Simulation summary

PET-OMat-S (machine-learned potential) predicts that ScCo2BSi (I4mm) has a lowest optical-branch frequency at the BZ center (negative for an imaginary mode) of 199.2 1/cm.
r²SCAN gives a neutral Ti-site vacancy (V_Ti) in SrMg2Ti2O7 (Imm2) (24-atom cell, from the pure elements) a defect formation enthalpy ΔH_f of 15.78 eV.
BEEF-vdW predicts that La replacing Ta (La_Ta) in 2H-TaSe2 (1 in 8) (remark: doubtful: the cells may differ in a second way, such as a distortion that only some of them made, so their differences needn't come from the stated change) has an electronic density of states near the Fermi level (within about 0.4 eV) of 0.557 states/eV per atom.
HSE06 gives a neutral Te vacancy (next to 1 Mo and 2 Ta) in TaMo3Se6Te2 (Cm) (24-atom cell, from the pure elements) (remark: doubtful: it includes the strain energy of another functional's geometry) a defect formation enthalpy ΔH_f of 1.83 eV.